DFT results

With PET-OMAD-S (machine-learned potential), we obtain for tetragonal Ta$_{2}$VSi$_{2}$ (space group P4/mbm) an arithmetic mean of the Voigt and Reuss shear moduli of 107.0 GPa, a Hill-averaged Young's modulus of 272.4 GPa, an elastic tensor component C$_{11}$ of 318.7 GPa, an elastic tensor component C$_{12}$ of 137.2 GPa, an elastic tensor component C$_{13}$ of 150.0 GPa and an elastic tensor component C$_{33}$ of 288.5 GPa.
Calculations on tetragonal Sr$_{4}$Mn$_{4}$Sn$_{3}$Ge (space group I4mm) with DFT-r2SCAN (remark: not the ground state; doubtful) yield an arithmetic mean of the Voigt and Reuss shear moduli of 28.93 GPa, a Hill-averaged Young's modulus of 70.68 GPa, a highest zone-center phonon frequency of the computed cell of 184.0 cm⁻¹, a Poisson's ratio (Hill) of 0.221, a longitudinal wave velocity of the polycrystalline aggregate of 4.026 km s⁻¹ and a speed of sound (shear waves, polycrystal) of 2.408 km s⁻¹.
Calculations on tetragonal Mg$_{2}$NbZn$_{3}$ (space group P4/mmm) with MACE-MPA-0 (machine-learned potential) (remark: doubtful: it relaxed to a cell whose proportions differ from the given one's by over 8%) yield an arithmetic mean of the Voigt and Reuss shear moduli of 31.36 GPa, a Hill-averaged Young's modulus of 81.80 GPa, an elastic tensor component C$_{11}$ of 121.1 GPa, an elastic tensor component C$_{12}$ of 41.16 GPa, an elastic tensor component C$_{13}$ of 56.71 GPa and an elastic tensor component C$_{33}$ of 81.17 GPa.
Calculations on cubic BaSrNb$_{2}$O$_{6}$ (space group Fm-3m) with MACE-MPA-0 (machine-learned potential) yield an arithmetic mean of the Voigt and Reuss shear moduli of 72.62 GPa, a Hill-averaged Young's modulus of 189.6 GPa, a highest zone-center phonon frequency of the computed cell of 657.1 cm⁻¹, a Poisson's ratio (Hill) of 0.305, a longitudinal wave velocity of the polycrystalline aggregate of 6.553 km s⁻¹ and a speed of sound (shear waves, polycrystal) of 3.468 km s⁻¹.